First-principles data

We ran DFT (r2SCAN) on KBaNiUO6 (No. 129) (element: O) and found that its O vacancy formation energy E_vac at the surface is 2.12 eV.
We ran r²SCAN+U on Sr2VO4 (No. 139) (element: O) and found that its O vacancy formation energy E_vac at the surface is 4.49 eV.